With r2SCAN+U, we obtain for WIr2O6 (space group P321, No. 150) a computed Eg of 1.46 eV.
Calculations on Co5RbS8 (space group C2/m, No. 12) with r²SCAN yield a computed Eg of 0.48 eV.
Calculations on WTi5O13 (space group C2, No. 5) with HSE06 yield a computed Eg of 3.53 eV.
Experimentally, Ti2Bi2O7 (Fd-3m) has a band gap of 2.9 eV (powder). Calculations on Ti2Bi2O7 (space group Fd-3m, No. 227) with r2SCAN+rVV10 yield a computed Eg of 3.03 eV.
With TASK, we obtain for Li2TiO2 (space group P31m) a computed Eg of 0.58 eV.
Calculations on TiPd2O6 (space group Pnnm, No. 58) with r²SCAN yield a computed Eg of 0.32 eV.
With HSE06, we obtain for Ir2Pt3P10 (space group P21/c) a computed Eg of 1.46 eV.
With HSE06, we obtain for LuS2 (space group C2/m, No. 12) a computed Eg of 2.20 eV.
Experimentally, B2O3 (α, hexagonal, P3121) has a band gap of 9.0 eV. Calculations on B2O3-II with DD-RSH-CAM yield a computed Eg of 12.97 eV.
With HSE06, we obtain for ZnHgMgP2 (space group I4_1/acd, No. 142) a computed Eg of 1.18 eV.
With G0W0 with spin-orbit coupling, we obtain for NbTaO2I4 (space group P1, No. 1) a computed Eg of 1.70 eV.
With HSE06, we obtain for SnZrO4 (space group P-42_1m, No. 113) a computed Eg of 4.54 eV.